Computed values

r²SCAN predicts that an O atom (bonded to 1 In, 1 Ga and 1 Zn; 3.92 Å from the defect) at an O vacancy (charge 0; the missing O was bonded to 1 In, 1 Ga and 1 Zn; nearest metals In at 2.3 Å, Zn at 2.3 Å, Ga at 2.6 Å, Ga at 2.6 Å and Zn at 3.2 Å) in a-In–Ga–Zn–O with cation ratio In:Ga:Zn = 1:4:1 (remark: not checked against measurements; a learned potential made the glass; it may ionize in a larger cell; includes a lasting rearrangement of the glass; with the core hole its sign may differ) has an initial-state contribution to the O 1s binding energy shift from the average over O atoms in the defect-free film of -0.47 eV and an O 1s binding energy shift in the initial-state approximation, relative to the same atom without the defect of -0.46 eV.
r²SCAN predicts that an O atom (bonded to 2 In and 1 Zn; 3.92 Å from the defect) at an O vacancy with one H 2.9 Å away (charge -1; as H on metal; the missing O was bonded to 2 In, 1 Ga and 1 Zn; the metals nearest to the vacant site are Ga at 1.6 Å, In at 1.9 Å, Zn at 2.3 Å, In at 2.3 Å and Zn at 3.0 Å) in amorphous In-Ga-Zn oxide (In:Ga:Zn = 2:1:1) (remark: not checked against measurements; a learned potential made the glass; it may ionize in a larger cell; metals trap two of the electrons, and in HSE06 such forms are almost never as stable as charge +1; without the cell's charged background, about 0.2 eV higher per unit of positive charge; with the core hole its sign may differ) has an initial-state contribution to the O 1s binding energy shift from the average over O atoms in the defect-free film of -0.42 eV and an O 1s binding energy shift in the initial-state approximation, relative to the same atom without the defect of -0.02 eV.
r²SCAN gives an O atom (bonded to 3 In; 2.35 Å from the defect) at interstitial H (charge +1; as a hydroxyl; nearest metals Zn at 2.3 Å, In at 2.4 Å, In at 2.4 Å, In at 2.6 Å and In at 3.7 Å) in indium zinc oxide (amorphous, 5 In per 1 Zn) (remark: not checked against measurements; a learned potential made the glass; without the cell's charged background, about 0.2 eV higher per unit of positive charge; with the core hole its sign may differ) an initial-state contribution to the O 1s binding energy shift from the average over O atoms in the defect-free film of 0.18 eV and an O 1s binding energy shift in the initial-state approximation, relative to the same atom without the defect of 0.17 eV.
r²SCAN gives an O atom (of a hydroxyl; neighbours Ga at 1.87 Å (which has 4 O), Ga at 2.22 Å (5 O); H at 0.969 Å; 0.97 Å from the defect) at interstitial H (charge +1; as a hydroxyl; nearest metals Ga at 2.4 Å, Ga at 2.7 Å, Ga at 3.1 Å, Ga at 3.3 Å and Ga at 3.3 Å) in a-Ga$_2$O$_3$ (remark: not checked against measurements; a learned potential made the glass; without the cell's charged background, about 0.2 eV higher per unit of positive charge; with the core hole its sign may differ) an initial-state contribution to the O 1s binding energy shift from the average over O atoms in the defect-free film of 0.89 eV and an O 1s binding energy shift in the initial-state approximation, relative to the same atom without the defect of 1.03 eV.
r²SCAN gives an O atom (bonded to 1 In and 2 Ga; 1.94 Å from the defect) at interstitial H (charge -1; as a hydroxyl; nearest metals Ga at 2.3 Å, In at 2.5 Å, In at 2.5 Å, In at 2.8 Å and Ga at 3.1 Å) in amorphous In-Ga oxide (In:Ga = 1:2) (remark: not checked against measurements; a learned potential made the glass; metals trap two of the electrons, and in HSE06 such forms are almost never as stable as charge +1; includes a lasting rearrangement of the glass; without the cell's charged background, about 0.2 eV higher per unit of positive charge; with the core hole its sign may differ) an initial-state contribution to the O 1s binding energy shift from the average over O atoms in the defect-free film of -0.14 eV and an O 1s binding energy shift in the initial-state approximation, relative to the same atom without the defect of 0.04 eV.
r²SCAN predicts that an O atom (of a hydroxyl; neighbours Ga at 2.00 Å (which has 5 O), In at 2.23 Å (6 O), Ga at 2.26 Å (6 O); H at 0.981 Å; 0.98 Å from the defect) at interstitial H (charge +1; as a hydroxyl; nearest metals Ga at 2.4 Å, Ga at 2.6 Å, Ga at 2.7 Å, In at 2.8 Å and In at 2.9 Å) in indium gallium oxide (amorphous, 1 In per 5 Ga) (remark: not checked against measurements; a learned potential made the glass; without the cell's charged background, about 0.2 eV higher per unit of positive charge; with the core hole its sign may differ) has an initial-state contribution to the O 1s binding energy shift from the average over O atoms in the defect-free film of 0.73 eV and an O 1s binding energy shift in the initial-state approximation, relative to the same atom without the defect of 1.29 eV.
r²SCAN gives an O atom (bonded to 3 In; to 3 In and 1 Zn without the defect; 2.84 Å from the defect) at an O vacancy (charge +2; the missing O was bonded to 2 In and 2 Zn; nearest metals In at 2.1 Å, In at 2.2 Å, Zn at 2.4 Å, Zn at 2.7 Å and Zn at 3.3 Å) in indium zinc oxide (amorphous, 1 In per 1 Zn) (remark: not checked against measurements; a learned potential made the glass; without the cell's charged background, about 0.2 eV higher per unit of positive charge; with the core hole its sign may differ) an initial-state contribution to the O 1s binding energy shift from the average over O atoms in the defect-free film of -0.36 eV and an O 1s binding energy shift in the initial-state approximation, relative to the same atom without the defect of -0.33 eV.
r²SCAN gives an O atom (bonded to 2 Ga and 1 Zn; 3.18 Å from the defect) at an O vacancy holding one H (charge -1; as H on metal; the missing O was bonded to 2 Ga and 1 Zn; nearest metals Zn at 1.7 Å, Ga at 1.7 Å, Ga at 2.1 Å, Zn at 3.4 Å and Ga at 3.5 Å) in gallium zinc oxide (amorphous, 1 Ga per 1 Zn) (remark: not checked against measurements; a learned potential made the glass; metals trap two of the electrons; without the cell's charged background, about 0.2 eV higher per unit of positive charge; with the core hole its sign may differ) an initial-state contribution to the O 1s binding energy shift from the average over O atoms in the defect-free film of -0.01 eV and an O 1s binding energy shift in the initial-state approximation, relative to the same atom without the defect of -0.23 eV.
r²SCAN predicts that an O atom (bonded to 4 In; 3.51 Å from the defect) at interstitial H (charge +1; as a hydroxyl; nearest metals Ga at 2.6 Å, In at 2.7 Å, In at 2.8 Å, In at 2.9 Å and Zn at 3.3 Å) in a-In–Ga–Zn–O with cation ratio In:Ga:Zn = 5:1:6 (remark: not checked against measurements; a learned potential made the glass; without the cell's charged background, about 0.2 eV higher per unit of positive charge; with the core hole its sign may differ) has an initial-state contribution to the O 1s binding energy shift from the average over O atoms in the defect-free film of 0.36 eV and an O 1s binding energy shift in the initial-state approximation, relative to the same atom without the defect of 0.20 eV.
r²SCAN predicts that an O atom (neighbours Ga at 1.83 Å (which has 4 O), In at 2.08 Å (5 O), In at 2.23 Å (6 O); 2.41 Å from the defect) at an O vacancy holding one H (charge -1; as H on metal; the missing O was bonded to 2 In and 2 Ga; nearest metals Ga at 1.7 Å, Ga at 1.9 Å, In at 2.9 Å, In at 3.4 Å and In at 3.4 Å) in a-In–Ga–Zn–O with cation ratio In:Ga:Zn = 3:2:1 (remark: not checked against measurements; a learned potential made the glass; it may ionize in a larger cell; metals trap two of the electrons, and in HSE06 such forms are almost never as stable as charge +1; includes a lasting rearrangement of the glass; without the cell's charged background, about 0.2 eV higher per unit of positive charge; with the core hole its sign may differ) has an initial-state contribution to the O 1s binding energy shift from the average over O atoms in the defect-free film of 0.40 eV and an O 1s binding energy shift in the initial-state approximation, relative to the same atom without the defect of 0.94 eV.
r²SCAN predicts that an O atom (bonded to 1 In and 2 Zn; 3.27 Å from the defect) at an O vacancy holding one H (charge +1; as H on metal; the missing O was bonded to 4 Zn; nearest metals Zn at 1.9 Å, Zn at 2.0 Å, Zn at 2.1 Å, Zn at 2.7 Å and Zn at 3.4 Å) in indium zinc oxide (amorphous, 1 In per 3 Zn) (remark: not checked against measurements; a learned potential made the glass; without the cell's charged background, about 0.2 eV higher per unit of positive charge; with the core hole its sign may differ) has an initial-state contribution to the O 1s binding energy shift from the average over O atoms in the defect-free film of -0.04 eV and an O 1s binding energy shift in the initial-state approximation, relative to the same atom without the defect of 0.06 eV.
r²SCAN predicts that an O atom (bonded to 1 In and 2 Ga; 3.22 Å from the defect) at an O vacancy (charge +2; the missing O was bonded to 2 In and 2 Zn; nearest metals In at 1.8 Å, Zn at 2.0 Å, Zn at 2.3 Å, In at 3.0 Å and Ga at 3.3 Å) in a-In–Ga–Zn–O with cation ratio In:Ga:Zn = 2:3:1 (remark: not checked against measurements; a learned potential made the glass; without the cell's charged background, about 0.2 eV higher per unit of positive charge; with the core hole its sign may differ) has an initial-state contribution to the O 1s binding energy shift from the average over O atoms in the defect-free film of 0.21 eV and an O 1s binding energy shift in the initial-state approximation, relative to the same atom without the defect of -0.06 eV.
r²SCAN gives an O atom (bonded to 2 In and 2 Zn; 2.97 Å from the defect) at an O vacancy (charge +2; the missing O was bonded to 4 Zn; nearest metals Zn at 2.2 Å, Zn at 2.2 Å, Zn at 2.3 Å, Zn at 2.6 Å and In at 2.9 Å) in amorphous In-Zn oxide (In:Zn = 1:5) (remark: not checked against measurements; a learned potential made the glass; without the cell's charged background, about 0.2 eV higher per unit of positive charge; with the core hole its sign may differ) an initial-state contribution to the O 1s binding energy shift from the average over O atoms in the defect-free film of 0.69 eV and an O 1s binding energy shift in the initial-state approximation, relative to the same atom without the defect of 0.12 eV.
r²SCAN gives an O atom (of a hydroxyl; neighbours Ga at 1.92 Å (which has 5 O), Zn at 2.04 Å (5 O); H at 0.963 Å; 0.96 Å from the defect) at interstitial H (charge -1; as a hydroxyl; nearest metals Zn at 2.5 Å, Ga at 2.5 Å, Ga at 2.5 Å, Ga at 2.6 Å and Ga at 2.8 Å) in amorphous Ga-Zn oxide (Ga:Zn = 5:1) (remark: not checked against measurements; a learned potential made the glass; metals trap two of the electrons; includes a lasting rearrangement of the glass; without the cell's charged background, about 0.2 eV higher per unit of positive charge; with the core hole its sign may differ) an initial-state contribution to the O 1s binding energy shift from the average over O atoms in the defect-free film of 0.26 eV and an O 1s binding energy shift in the initial-state approximation, relative to the same atom without the defect of 0.46 eV.
r²SCAN gives an O atom (bonded to 2 Ga and 1 Zn; 3.86 Å from the defect) at interstitial H (charge -1; as H on metal; nearest metals Zn at 1.7 Å, Zn at 1.8 Å, Zn at 1.9 Å, Zn at 2.6 Å and Zn at 3.3 Å) in gallium zinc oxide (amorphous, 1 Ga per 2 Zn) (remark: not checked against measurements; a learned potential made the glass; usually not the lowest form at this charge; without the cell's charged background, about 0.2 eV higher per unit of positive charge; with the core hole its sign may differ) an initial-state contribution to the O 1s binding energy shift from the average over O atoms in the defect-free film of -0.09 eV and an O 1s binding energy shift in the initial-state approximation, relative to the same atom without the defect of 0.03 eV.
r²SCAN gives an O atom (bonded to 3 In and 1 Zn; 3.49 Å from the defect) at interstitial H (charge +1; as a hydroxyl; nearest metals In at 2.6 Å, Zn at 2.7 Å, In at 2.8 Å, Zn at 2.9 Å and In at 3.0 Å) in amorphous In-Ga-Zn oxide (In:Ga:Zn = 1:2:1) (remark: not checked against measurements; a learned potential made the glass; without the cell's charged background, about 0.2 eV higher per unit of positive charge; with the core hole its sign may differ) an initial-state contribution to the O 1s binding energy shift from the average over O atoms in the defect-free film of 0.01 eV and an O 1s binding energy shift in the initial-state approximation, relative to the same atom without the defect of 0.14 eV.
r²SCAN predicts that an O atom (bonded to 2 In and 1 Ga; 3.08 Å from the defect) at an O vacancy (charge +2; the missing O was bonded to 2 In and 1 Ga; nearest metals In at 2.0 Å, In at 2.1 Å, Ga at 2.4 Å, In at 2.9 Å and Ga at 3.4 Å) in amorphous In-Ga oxide (In:Ga = 2:1) (remark: not checked against measurements; a learned potential made the glass; includes a lasting rearrangement of the glass; without the cell's charged background, about 0.2 eV higher per unit of positive charge; with the core hole its sign may differ) has an initial-state contribution to the O 1s binding energy shift from the average over O atoms in the defect-free film of 0.19 eV and an O 1s binding energy shift in the initial-state approximation, relative to the same atom without the defect of 0.07 eV.
r²SCAN gives an O atom (neighbours Zn at 1.97 Å (which has 4 O), Zn at 1.97 Å (4 O), Ga at 2.00 Å (5 O), Zn at 2.08 Å (4 O); 2.56 Å from the defect) at an O vacancy (charge +2; the missing O was bonded to 4 Zn; nearest metals Zn at 1.9 Å, Zn at 2.2 Å, Zn at 2.4 Å, Zn at 2.7 Å and Zn at 2.9 Å) in amorphous In-Ga-Zn oxide (In:Ga:Zn = 1:1:2) (remark: not checked against measurements; a learned potential made the glass; without the cell's charged background, about 0.2 eV higher per unit of positive charge; with the core hole its sign may differ) an initial-state contribution to the O 1s binding energy shift from the average over O atoms in the defect-free film of 0.44 eV and an O 1s binding energy shift in the initial-state approximation, relative to the same atom without the defect of 0.68 eV.
r²SCAN predicts that an O atom (bonded to 3 In; 3.17 Å from the defect) at an O vacancy with one H 2.7 Å away (charge -1; as H on metal; the missing O was bonded to 2 In and 1 Zn; the metals nearest to the vacant site are Zn at 1.7 Å, In at 1.7 Å, In at 2.3 Å, Zn at 3.2 Å and In at 3.3 Å) in low-density amorphous InGaZnO$_4$ (5.53 g/cm³) (remark: not checked against measurements; a learned potential made the glass; metals trap two of the electrons, and in HSE06 such forms are almost never as stable as charge +1; without the cell's charged background, about 0.2 eV higher per unit of positive charge; with the core hole its sign may differ) has an initial-state contribution to the O 1s binding energy shift from the average over O atoms in the defect-free film of -0.82 eV and an O 1s binding energy shift in the initial-state approximation, relative to the same atom without the defect of -0.23 eV.
r²SCAN predicts that an O atom (bonded to 2 In and 2 Zn; 3.04 Å from the defect) at an O vacancy (charge 0; the missing O was bonded to 2 In and 2 Zn; nearest metals Zn at 1.4 Å, In at 1.8 Å, Zn at 1.9 Å, In at 2.5 Å and In at 3.5 Å) in a-In–Ga–Zn–O with cation ratio In:Ga:Zn = 2:1:3 (remark: not checked against measurements; a learned potential made the glass; with the core hole its sign may differ) has an initial-state contribution to the O 1s binding energy shift from the average over O atoms in the defect-free film of -0.23 eV and an O 1s binding energy shift in the initial-state approximation, relative to the same atom without the defect of -0.01 eV.
r²SCAN predicts that an O atom (bonded to 3 Ga; 3.25 Å from the defect) at an O vacancy holding one H (charge +1; as H on metal; the missing O was bonded to 2 Ga and 1 Zn; nearest metals Ga at 1.6 Å, Zn at 1.9 Å, Ga at 2.1 Å, Zn at 3.4 Å and Zn at 3.7 Å) in gallium zinc oxide (amorphous, 2 Ga per 1 Zn) (remark: not checked against measurements; a learned potential made the glass; without the cell's charged background, about 0.2 eV higher per unit of positive charge; with the core hole its sign may differ) has an initial-state contribution to the O 1s binding energy shift from the average over O atoms in the defect-free film of -1.04 eV and an O 1s binding energy shift in the initial-state approximation, relative to the same atom without the defect of -0.36 eV.
r²SCAN gives an O atom (bonded to 3 In and 1 Zn; 2.88 Å from the defect) at interstitial H (charge -1; as H on metal; nearest metals In at 1.7 Å, Zn at 2.2 Å, Ga at 3.0 Å, In at 3.1 Å and In at 3.5 Å) in amorphous In-Ga-Zn oxide (In:Ga:Zn = 10:1:1) (remark: not checked against measurements; a learned potential made the glass; usually not the lowest form at this charge; includes a lasting rearrangement of the glass; without the cell's charged background, about 0.2 eV higher per unit of positive charge; with the core hole its sign may differ) an initial-state contribution to the O 1s binding energy shift from the average over O atoms in the defect-free film of 0.00 eV and an O 1s binding energy shift in the initial-state approximation, relative to the same atom without the defect of -0.07 eV.
r²SCAN gives an O atom (bonded to 4 In; 3.55 Å from the defect) at interstitial H (charge -1; as H on metal; nearest metals In at 1.9 Å, In at 2.0 Å, Zn at 2.9 Å, In at 3.1 Å and In at 3.1 Å) in indium zinc oxide (amorphous, 2 In per 1 Zn) (remark: not checked against measurements; a learned potential made the glass; usually not the lowest form at this charge; without the cell's charged background, about 0.2 eV higher per unit of positive charge; with the core hole its sign may differ) an initial-state contribution to the O 1s binding energy shift from the average over O atoms in the defect-free film of -0.09 eV and an O 1s binding energy shift in the initial-state approximation, relative to the same atom without the defect of -0.01 eV.
r²SCAN predicts that an O atom (bonded to 2 In and 2 Zn; 2.89 Å from the defect) at an O vacancy with one H 3.0 Å away (charge -1; as H on metal; the missing O was bonded to 1 In and 2 Zn; the metals nearest to the vacant site are In at 1.5 Å, Zn at 1.7 Å, Zn at 2.6 Å, Ga at 3.1 Å and Zn at 3.1 Å) in a-In–Ga–Zn–O with cation ratio In:Ga:Zn = 1:1:4 (remark: not checked against measurements; a learned potential made the glass; metals trap two of the electrons, and in HSE06 such forms are almost never as stable as charge +1; without the cell's charged background, about 0.2 eV higher per unit of positive charge; with the core hole its sign may differ) has an initial-state contribution to the O 1s binding energy shift from the average over O atoms in the defect-free film of -0.30 eV and an O 1s binding energy shift in the initial-state approximation, relative to the same atom without the defect of -0.21 eV.
r²SCAN gives an O atom (neighbours Ga at 1.82 Å (which has 4 O), Ga at 1.83 Å (3 O), Zn at 2.08 Å (4 O); 2.69 Å from the defect) at an O vacancy holding one H (charge +1; as H on metal; the missing O was bonded to 2 Ga and 1 Zn; nearest metals Ga at 1.8 Å, Ga at 1.8 Å, Zn at 2.6 Å, Zn at 3.2 Å and Ga at 3.4 Å) in a-In–Ga–Zn–O with cation ratio In:Ga:Zn = 1:3:6 (remark: not checked against measurements; a learned potential made the glass; without the cell's charged background, about 0.2 eV higher per unit of positive charge; with the core hole its sign may differ) an initial-state contribution to the O 1s binding energy shift from the average over O atoms in the defect-free film of 0.73 eV and an O 1s binding energy shift in the initial-state approximation, relative to the same atom without the defect of 0.35 eV.
r²SCAN gives an O atom (bonded to 1 In and 2 Ga; 3.99 Å from the defect) at interstitial H (charge +1; as a hydroxyl; nearest metals In at 2.4 Å, Ga at 2.4 Å, Ga at 2.5 Å, In at 2.6 Å and In at 3.8 Å) in amorphous In-Ga oxide (In:Ga = 1:1) (remark: not checked against measurements; a learned potential made the glass; without the cell's charged background, about 0.2 eV higher per unit of positive charge; with the core hole its sign may differ) an initial-state contribution to the O 1s binding energy shift from the average over O atoms in the defect-free film of 0.73 eV and an O 1s binding energy shift in the initial-state approximation, relative to the same atom without the defect of 0.26 eV.
r²SCAN predicts that an O atom (bonded to 3 In; 2.66 Å from the defect) at interstitial H (charge -1; as H on metal; nearest metals In at 1.9 Å, In at 2.2 Å, Ga at 2.8 Å, Zn at 2.9 Å and In at 2.9 Å) in a-In–Ga–Zn–O with cation ratio In:Ga:Zn = 3:1:1 (remark: not checked against measurements; a learned potential made the glass; usually not the lowest form at this charge; without the cell's charged background, about 0.2 eV higher per unit of positive charge; with the core hole its sign may differ) has an initial-state contribution to the O 1s binding energy shift from the average over O atoms in the defect-free film of -0.16 eV and an O 1s binding energy shift in the initial-state approximation, relative to the same atom without the defect of -0.15 eV.
r²SCAN gives an O atom (bonded to 2 In and 2 Zn; 3.76 Å from the defect) at interstitial H (charge -1; as a hydroxyl; nearest metals Zn at 2.3 Å, Zn at 2.4 Å, In at 2.5 Å, Zn at 2.7 Å and Ga at 2.8 Å) in a-In–Ga–Zn–O with cation ratio In:Ga:Zn = 5:1:3 (remark: not checked against measurements; a learned potential made the glass; the structure isn't a minimum in HSE06; it may ionize in a larger cell; metals trap two of the electrons, and in HSE06 such forms are almost never as stable as charge +1; includes a lasting rearrangement of the glass; without the cell's charged background, about 0.2 eV higher per unit of positive charge; with the core hole its sign may differ) an initial-state contribution to the O 1s binding energy shift from the average over O atoms in the defect-free film of -0.06 eV and an O 1s binding energy shift in the initial-state approximation, relative to the same atom without the defect of -0.30 eV.
r²SCAN predicts that an O atom (bonded to 3 In and 1 Zn; 3.79 Å from the defect) at an O vacancy holding one H (charge +1; as H on metal; the missing O was bonded to 2 Ga and 1 Zn; nearest metals Ga at 1.7 Å, Zn at 2.1 Å, Ga at 2.8 Å, Zn at 2.9 Å and In at 3.4 Å) in amorphous In-Ga-Zn oxide (In:Ga:Zn = 2:1:2) (remark: not checked against measurements; a learned potential made the glass; includes a lasting rearrangement of the glass; without the cell's charged background, about 0.2 eV higher per unit of positive charge; with the core hole its sign may differ) has an initial-state contribution to the O 1s binding energy shift from the average over O atoms in the defect-free film of -0.05 eV and an O 1s binding energy shift in the initial-state approximation, relative to the same atom without the defect of 0.16 eV.
r²SCAN gives an O atom (bonded to 3 In; 2.96 Å from the defect) at interstitial H (charge -1; as H on metal; nearest metals In at 1.9 Å, In at 2.0 Å, In at 2.9 Å, In at 3.3 Å and In at 3.4 Å) in a-In$_2$O$_3$ (remark: not checked against measurements; a learned potential made the glass; the structure isn't a minimum in HSE06; usually not the lowest form at this charge; without the cell's charged background, about 0.2 eV higher per unit of positive charge; with the core hole its sign may differ) an initial-state contribution to the O 1s binding energy shift from the average over O atoms in the defect-free film of -0.64 eV and an O 1s binding energy shift in the initial-state approximation, relative to the same atom without the defect of -0.15 eV.
r²SCAN gives an O atom (bonded to 1 Ga and 2 Zn; 2.98 Å from the defect) (the lower in shift of 2 such) at interstitial H (charge -1; as H on metal; nearest metals Zn at 1.7 Å, Zn at 1.8 Å, Zn at 2.8 Å, Zn at 3.3 Å and Zn at 3.4 Å) in amorphous Ga-Zn oxide (Ga:Zn = 1:5) (remark: not checked against measurements; a learned potential made the glass; usually not the lowest form at this charge; without the cell's charged background, about 0.2 eV higher per unit of positive charge; with the core hole its sign may differ) an initial-state contribution to the O 1s binding energy shift from the average over O atoms in the defect-free film of -0.33 eV and an O 1s binding energy shift in the initial-state approximation, relative to the same atom without the defect of -0.03 eV.